formula  symmetry  system  functional  remark  principal ⁵⁷Fe hyperfine value (smallest in size) [MHz]  principal ⁵⁷Fe hyperfine value (middle in size) [MHz]  principal ⁵⁷Fe hyperfine value (largest in size) [MHz]  core-polarization part of the isotropic ⁵⁷Fe hyperfine coupling [MHz]
alpha-quartz SiO$_{2}$  No. 154  Fe on the Si site, charge -2, spin 2, about C2 symmetry, nucleus: Fe with 4 O at 1.95 Å, part of the defect and with the most spin  HSE06  transition-metal guests' couplings missed their lab check; the orbital term is left out, and may be large  -7.75  -24.7  -26.7  -30.7
anatase TiO2  I41/amd  Fe on Ti's site, charge -1, spin 5/2, about D2d symmetry, nucleus: Fe with 6 O at 1.98 to 2.04 Å, part of the defect and with the most spin  HSE06  transition-metal guests' couplings missed their lab check; the orbital term is left out, and may be large  -20.9  -20.9  -21.0  -29.8